DFT results

Formula; Case; Theory; Remark; Result
a shorted capacitor of tetragonal (P4mm) BaTiO3 (001) on SrO-ended SrRuO3(001) and under Al(001); 17 cation planes thick, ending in TiO2, cubic perovskite SrRuO3 and fcc Al strained to fit the film, abrupt single-domain model, polarized away from the top interface, reached by spontaneous reversal from the opposite polarity; TASK on r2SCAN+rVV10 geometries; "not checked against measurements; an electrode reconstructed; carriers spilled into the film in r2SCAN+rVV10, so barriers and fields reflect a pinned band edge, not the interface"; electric field in the film perpendicular to the interfaces (positive in the polarisation direction) 1.4 MV/cm
a shorted capacitor of polar (Pca21) Hf0.5Zr0.5O2 (001) between O-ended RuO2(100) electrodes; 8 cation planes thick, ordered alloy, rutile RuO2 strained to fit the film, abrupt single-domain model, polarization counted from cubic fluorite, with 1/2 O removed and 1/2 N added for each outermost cation at its top interface, polarized away from the top interface; TASK on r2SCAN+rVV10 geometries; "not checked against measurements; an electrode reconstructed; sensitive to spin"; electric field in the film perpendicular to the interfaces (positive in the polarisation direction) -6.0 MV/cm
wurtzite Al0.86Sc0.14N(0001) sandwiched between short-circuited N-terminated MoN(0001) electrodes; t = 8 cation layers, ordered zigzag chains of minority cations, MoN (NiAs type) strained to film, monodomain, abrupt interfaces; r2SCAN+rVV10; "not checked against measurements; an electrode reconstructed; sensitive to spin"; electric field in the film perpendicular to the interfaces (positive in the polarisation direction) 4.2 MV/cm
shorted capacitor with O-ended RuO2(100) electrodes on both sides of monoclinic (P21/c) HfO2 (001); 8 cation planes thick, clamped to the polar phase's lattice, twofold axis a along the polar phase's long axis, rutile RuO2 strained to fit the film, single domain; PBEsol on r2SCAN+rVV10 geometries; "not checked against measurements; an electrode reconstructed; an interface reacted"; OOP electric field magnitude in the film 0.0 MV/cm
short-circuited ZrN(111)/ZrO2(001)/ZrN(111) capacitor with a polar Pca2_1 film and N-terminated electrodes; 8 cation planes thick, rock-salt ZrN strained to fit the film, single domain, polarization counted from cubic fluorite; PBEsol on r2SCAN+rVV10 geometries; "not checked against measurements; the electrode is strained by up to 6.2%; an electrode reconstructed; an interface reacted"; electric field in the film perpendicular to the interfaces (positive in the polarisation direction) -3.2 MV/cm
shorted FeCAP made of (001)-oriented Pca21 Hf0.5Zr0.5O2 and Mo(110) electrodes; sharp-interface monodomain model, 10 cation planes, ordered alloy supercell, Mo (bcc, Im-3m) strained to the film's in-plane cell, cubic fluorite reference for P; RPBE on r2SCAN+rVV10 geometries; not checked against measurements; electric field in the film perpendicular to the interfaces (positive in the polarisation direction) -0.5 MV/cm
shorted MIM capacitor with a wurtzite Al0.67Sc0.33N(0001) dielectric and Pt(111) electrodes; t = 8 cation planes, chain-ordered alloy with zigzag chains of the less abundant cation, fcc Pt lattice-matched to the film by strain, abrupt single-domain model, 1 ML W replacing the outermost electrode plane at the top interface, P toward the top interface; RPBE on r2SCAN+rVV10 geometries; "not checked against measurements; an electrode reconstructed"; electric field in the film perpendicular to the interfaces (positive in the polarisation direction) -1.4 MV/cm
Ir(111)/Pca2_1-Hf0.5Zr0.5O2(111)/Ir(111) junction in short circuit; 6 cation planes thick, ordered alloy, fcc Ir strained to fit the film, abrupt single-domain model, polarization counted from cubic fluorite, with 1/2 N added for each outermost cation at its top interface, polarized away from the top interface; r2SCAN+rVV10; not checked against measurements; electric field in the film perpendicular to the interfaces (positive in the polarisation direction) -3.4 MV/cm
short-circuited TiN(111)/HfO2(001)/TiN(111) capacitor with a polar Pca2_1 film and Ti-terminated electrodes; NaCl-type TiN strained onto a film of 8 cation planes, sharp-interface monodomain model, polarization relative to the cubic CaF₂-type structure; TASK on r2SCAN+rVV10 geometries; not checked against measurements; electric field in the film perpendicular to the interfaces (positive in the polarisation direction) 0.6 MV/cm
wurtzite-phase Zn0.67Mg0.33O (0001) layer between two grounded Al-terminated RhAl (001) contacts; N = 8 cation planes, zigzag-chain ordering of the minority cation, RhAl (CsCl type) strained to the film, monodomain; RPBE on r2SCAN+rVV10 geometries; "not checked against measurements; the electrode is strained by up to 5.8%; an interface reacted; a band edge is near the Fermi level in r2SCAN+rVV10, so carriers may spill into the film"; electric field in the film perpendicular to the interfaces (positive in the polarisation direction) 2.9 MV/cm
a shorted capacitor of wurtzite Zn0.67Mg0.33O (0001) between Al-ended IrAl(001) electrodes; 8 cation planes thick, ordered alloy with zigzag chains of the rarer cation, CsCl-type IrAl strained to fit the film, single domain; PBEsol on r2SCAN+rVV10 geometries; "not checked against measurements; the electrode is strained by up to 6.2%; an interface reacted; a band edge is near the Fermi level in r2SCAN+rVV10, so carriers may spill into the film"; electric field in the film perpendicular to the interfaces (positive in the polarisation direction) 3.2 MV/cm
shorted FeCAP made of (111)-oriented Pca21 HfO2 and Ru(0001) electrodes; 6 cation planes thick, hcp Ru strained to fit the film, abrupt single-domain model, polarization counted from cubic fluorite, with 1/2 O removed for each outermost cation at its top interface, polarized away from the top interface; RPBE on r2SCAN+rVV10 geometries; not checked against measurements; electric field in the film perpendicular to the interfaces (positive in the polarisation direction) 2.5 MV/cm
RhAl(110)/Pca2_1-Hf0.5Zr0.5O2(001)/RhAl(110) heterostructure under short-circuit boundary conditions; tFE = 8 cation layers, ordered alloy, RhAl (CsCl type) strained to match the FE, single domain, abrupt electrode/FE interfaces, P = 0 for cubic fluorite; LDA on r2SCAN+rVV10 geometries; not checked against measurements; electric field in the film perpendicular to the interfaces (positive in the polarisation direction) 3.8 MV/cm
a shorted capacitor of polar (Pca21) ZrO2 (001) between W(110) electrodes; 8 cation planes thick, bcc W strained to fit the film, abrupt single-domain model, polarization counted from cubic fluorite, with 1/2 N added for each outermost cation at its top interface, polarized toward the top interface; LDA on r2SCAN+rVV10 geometries; not checked against measurements; electric field in the film perpendicular to the interfaces (positive in the polarisation direction) -0.3 MV/cm
a shorted capacitor of polar (Pca21) ZrO2 (001) between Mo(110) electrodes; 8 cation planes thick, bcc Mo strained to fit the film, abrupt single-domain model, polarization counted from cubic fluorite, with 1 O added for each outermost cation at its top interface, polarized toward the top interface; TASK on r2SCAN+rVV10 geometries; not checked against measurements; electric field in the film perpendicular to the interfaces (positive in the polarisation direction) 0.2 MV/cm
shorted FeCAP made of (111)-oriented Pca21 Hf0.5Zr0.5O2 and Ru(0001) electrodes; 6 cation planes thick, ordered alloy, hcp Ru strained to fit the film, abrupt single-domain model, polarization counted from cubic fluorite, with Zr in place of all the outermost cations at its top interface, polarized toward the top interface; PBEsol on r2SCAN+rVV10 geometries; not checked against measurements; electric field in the film perpendicular to the interfaces (positive in the polarisation direction) 1.7 MV/cm